Task: estimate the hybrid DFT (HSE06) result for Re₂ZnN₄ (P6₃/mmc).
Answer: calculated VBM–CBM gap 0.99 eV

Task: estimate the hybrid DFT (HSE06) result for ordered Hf₀.₂₅Ti₀.₇₅N (Cmmm).
Answer: calculated VBM–CBM gap 0.00 eV